DFT (r2SCAN) predicts that an In atom (neighbours O at 2.06, 2.15, 2.20, 2.22 and 2.52 Å; nearest metal Ga at 3.04 Å; 1.91 Å from the defect) with the most spin in its sphere at an O vacancy (charge +1; the missing O was bonded to 3 In and 1 Ga; nearest metals In at 1.9 Å, Ga at 2.2 Å, In at 2.7 Å, In at 3.4 Å and In at 3.6 Å) in amorphous In-Ga-Zn oxide (In:Ga:Zn = 2:1:1) (remark: a learned potential made the glass; this form is never the stable one in HSE06) has a net s spin on the atom (in its PAW sphere) of 0.065 electrons, a net p spin on the atom (in its PAW sphere) of 0.055 electrons and a net d spin on the atom (in its PAW sphere) of 0.015 electrons.

scalar-relativistic Hartree-Fock gives an isolated pair of neutral P and Mo atoms (lowest electronic state found, relative to the separate atoms) (remark: not checked against measurements) an interaction energy (0.5 Å apart) of 1193.4 eV, an interaction energy (0.6 Å apart) of 683.3 eV, an interaction energy (0.7 Å apart) of 424.2 eV, an interaction energy (0.8 Å apart) of 273.0 eV, an interaction energy (0.9 Å apart) of 176.6 eV and an interaction energy (1 Å apart) of 114.1 eV.

HSE06 at r²SCAN's lattice gives a substitutional Al impurity at the Si site complexed with a substitutional C impurity at the Si site in β-Si3N4 in P6_3/m (charge 0, C1 symmetry, local vibrational mode: the 3rd highest of 3, mostly of atoms other than the defect's C, in a phonon gap) (remark: its lab check passed, but had no case like this; may lie within the host's longitudinal optical band) a harmonic wavenumber of 766 cm-1.

rev-vdW-DF2 gives BHCl adsorbed on Rh(211) (remark: some starts fell apart, so it may be short-lived) a net Bader charge on the adsorbate of -0.04 e, a work function change on adsorption (one adsorbate per 1.07 nm²) of -0.16 eV and a highest harmonic wavenumber of the adsorbate of 1729 cm-1.

r²SCAN+rVV10 predicts that an isolated Pt adatom on Ru(0001) (no reaction with the surface) (remark: this method missed its lab check) has a binding energy against the free atom (positive if bound) of 5.58 eV.

DFT (PBEsol) gives a rutile TiO2 supercell (8 formula units) with 1 S substituting for O (stress-free, space group Cm, the ideal rutile cell's axes a ≤ b) (remark: not checked against measurements) a lattice constant a of 4.731 Å, a lattice constant b of 4.752 Å, a lattice constant c of 2.964 Å, a volume per formula unit of 33.23 Å³ and a largest deviation of a cell angle from 90° of 4.2 degrees.

DFT (PBEsol) gives randomly placed interstitial O atoms in CoSi2 in Fm-3m (5.8 per 100 lattice sites) (remark: not fully relaxed) a root-mean-square displacement of the atoms from their lattice sites of 0.16 Å, a largest principal strain against the perfect crystal at equal volume (in any cell, uncertain by up to 2 points) of 0.6 %, a mean number of Si neighbors of an interstitial of 2 and a mean number of Co neighbors of an interstitial of 1.9.

DFT (r2SCAN) predicts that an extra Mo atom in amorphous TiB2 (relaxed from the largest voids, mean over sites) (remark: not checked against measurements; a learned potential made the glass; the glass settled further at some sites) has a solution energy (against bulk Mo) of -0.66 eV.

RPBE//rev-vdW-DF2 predicts that the reaction SiH4* → SiH3* + H* on Mo(110) precovered with 10.7 Si per nm² (1.12 nm² cell) (remark: the reactant is unbound in this method, so this means little) has an activation barrier from the adsorbed reactant of 0.29 eV.

DFT (r2SCAN) predicts that an O atom (bonded to 1 Ga and 2 Zn; 2.62 Å from the defect) at interstitial H (charge -1; as H on metal; nearest metals Zn at 1.7 Å, Zn at 1.9 Å, Zn at 2.1 Å, Ga at 2.7 Å and Zn at 2.7 Å) in a-InGaZnO4 at a low density of 5.53 g/cm³ (remark: such values missed their lab check; a learned potential made the glass; usually not the lowest form at this charge) has a quadrupole coupling C_Q of ¹⁷O of 5.08 MHz and a field-gradient asymmetry η of 0.32.

r²SCAN+rVV10//rev-vdW-DF2 predicts that Ti(HBr)N adsorbed on TiN(100) exposing both N and Ti atoms (remark: the same calculation in rev-vdW-DF2 missed its lab check; some starts fell apart, so it may be short-lived) has a formation energy (against Ti(s), HBr(g), NH3(g) and H2(g)) of 0.53 eV.

r²SCAN-D4//ωB97X-D3(BJ) predicts that gaseous 4-ClC6H4NH2 (name: 4-chloroaniline) (remark: this method's mean absolute error is over its lab check's limit) has a vertical ionization energy of 7.70 eV.

DFT (r2SCAN) gives an O atom (bonded to 3 Ga; 3.45 Å from the defect) at interstitial H (charge -1; as H on metal; nearest metals Ga at 1.5 Å, Ga at 3.0 Å, Ga at 3.1 Å, Ga at 3.1 Å and Ga at 3.2 Å) in amorphous Ga2O3 (remark: not checked against measurements; a learned potential made the glass; usually not the lowest form at this charge; without the cell's charged background, about 0.2 eV higher per unit of positive charge; with the core hole its sign may differ) an initial-state O 1s binding-energy shift (relative to its element's mean in the defect-free film) of 0.61 eV and an initial-state O 1s binding-energy shift (relative to the same atom without the defect) of -0.01 eV.

ωB97M-V//PBE0-D3(BJ) predicts that the gas-phase reaction Al(OtBu)3 + H2O → Al(OH)(OtBu)2 + tBuOH (remark: not checked against measurements) has a reaction enthalpy at 298 K of 4.8 kJ/mol, a Gibbs energy of reaction at 298 K and 1 bar of -8 kJ/mol, a Gibbs energy of reaction at 500 K and 1 bar of -19 kJ/mol and a Gibbs energy of reaction at 700 K and 1 bar of -31 kJ/mol.

ωB97M-V/SMD//B3LYP-D4 predicts that the cleavage of the Si–Ge bond by aqueous OH⁻ in the SiH2(OH)-GeH3 cluster model of SiGe (1 M etchant, 3 more waters treated explicitly, associative channel) (remark: this method missed its lab check; ωB97M-V's barriers for Ge and SiGe are far above those from measured etch rates) has a gas-phase electronic part of the Gibbs energy barrier at 25 °C of 32.9 kJ/mol, a continuum solvation part of the Gibbs energy barrier at 25 °C of 13.2 kJ/mol, a zero-point part of the Gibbs energy barrier at 25 °C of 0.4 kJ/mol, a thermal enthalpy part of the Gibbs energy barrier at 25 °C of -6.7 kJ/mol and an entropic (-TΔS) part of the Gibbs energy barrier at 25 °C of 19.4 kJ/mol.

scalar-relativistic CCSD(T) gives an isolated Li⁰–K⁰ atom pair (collision: head-on, energy: CM frame, electronic state: lowest found) (remark: not checked against measurements) a distance of closest approach (at 1 eV) of 1.978 Å, a distance of closest approach (at 3 eV) of 1.618 Å, a distance of closest approach (at 10 eV) of 1.258 Å, a distance of closest approach (at 30 eV) of 0.966 Å, a distance of closest approach (at 100 eV) of 0.639 Å and a distance of closest approach (at 300 eV) of 0.4179 Å.

non-spin-polarized r²SCAN+rVV10//rev-vdW-DF2 in VASP gives the reaction CH3I* → CH3* + I* on C49-TiSi2(021) (remark: the same calculation in rev-vdW-DF2 missed its lab check; these minima needn't be the lowest) a forward barrier from the local minimum just before the transition state of 0.636 eV and a reverse barrier from the local minimum just after the transition state of 2.463 eV.

r²SCAN+rVV10 gives the fluorinated α-Al2O3(0001) surface bearing 15.3 bridging F/nm², after 2.9 O/nm² were each substituted by 2 F (in-plane supercell area: 1.37 nm2) (remark: a rebuilt layer, which a real surface needn't reach) a mean Bader charge (added F bonded to 2 Al) of -0.89 e and a mean F-Al bond length (added F bonded to 2 Al) of 1.823 Å.

hybrid DFT (HSE06) gives a Ga dangling bond (backed by three As) with added F near the interface of Al2O3 on In0.5Ga0.5As(110) (In0.5Ga0.5As side of interface 2, the lower (110) face of In0.5Ga0.5As against Al2O3, 0.8 Å in) (remark: one site in one model; the site was built around H, so may be tight; a lower structure may be missing; a nearby site is lower; a lower state of another sort isn't counted; not checked against measurements) a binding energy (positive if bound) relative to a free F atom (charge 0 before and after) of 5.26 eV, a binding energy (positive if bound) relative to a free F atom (Fermi level at the VBM of In0.5Ga0.5As) of 4.03 eV, a binding energy (positive if bound) relative to a free F atom (Fermi level at mid-gap of In0.5Ga0.5As) of 4.29 eV and a binding energy (positive if bound) relative to a free F atom (Fermi level at the CBM of In0.5Ga0.5As) of 4.55 eV.

r²SCAN+rVV10 predicts that an O DB (two Hf backbonds) + H near the a-HfO2/ML-WSe2 interface (at a depth of 1.4 Å in amorphous HfO2 from interface 2) (remark: one site in one model; a lower structure may be missing; not checked against measurements) has a binding energy (positive if bound) relative to interstitial H 5.3 Å into the amorphous HfO2 (Fermi level at the VBM of monolayer WSe2) of 0.81 eV, a binding energy (positive if bound) relative to interstitial H 5.3 Å into the amorphous HfO2 (Fermi level at mid-gap of monolayer WSe2) of 0.81 eV and a binding energy (positive if bound) relative to interstitial H 5.3 Å into the amorphous HfO2 (Fermi level at the CBM of monolayer WSe2) of 0.56 eV.

ωB97M-V without VV10//ωB97X-D3(BJ) predicts that gaseous BCl3(NCMe) (name: (acetonitrile)trichloroboron) has a dipole moment of 9.53 D.

ωB97M-V//ωB97X-D3(BJ) predicts that gaseous RhH(chd) (name: (1,3-cyclohexadiene)hydridorhodium) has a Rh 4d share of the extra electron's orbital in the relaxed anion of 55 %, a C 2p share of the extra electron's orbital in the relaxed anion of 37 %, a share of the extra electron's orbital in the relaxed anion that lies outside the free atoms' occupied shells of 5 % and a root-mean-square radius of the extra electron's orbital in the relaxed anion of 1.8 Å.

transition-state theory on rev-vdW-DF2//r²SCAN+rVV10 predicts that HfCl4 adsorbed on a full inhibitor layer of pyrrole (bound by pyrrole → C4H4N* + ½ H2; 4.0 per nm²), less one molecule per cell, on clean Cu(111) (1.48 nm² periodic slab model) (remark: not checked against measurements; the inhibitors move aside, over an unknown barrier; with estimated vibrations) has a Arrhenius activation energy of molecular desorption (250 °C) of 1.61 eV, a log10 of the rate constant of molecular desorption in s⁻¹ (150 °C) of -2.4, a log10 of the rate constant of molecular desorption in s⁻¹ (250 °C) of 1.3 and a log10 of the rate constant of molecular desorption in s⁻¹ (350 °C) of 3.8.

transition-state theory on ωB97M-V//r²SCAN+rVV10 predicts that HfCl4 adsorbed on a full inhibitor layer of trimethoxy(propyl)silane (bound by Si(nPr)(OMe)3 + H* → SiC5H13O2* + CH4O; 2.8 per nm²) on amorphous SiO2 with 4.1 OH per nm² (1.45 nm² cell, gas at 10 Pa) (remark: not checked against measurements; one patch of a glass that a learned potential made; the slab has a lower form; with estimated vibrations) has a log10 of the equilibrium fractional coverage by the intact molecule, ignoring reactions (250 °C) of -4.7.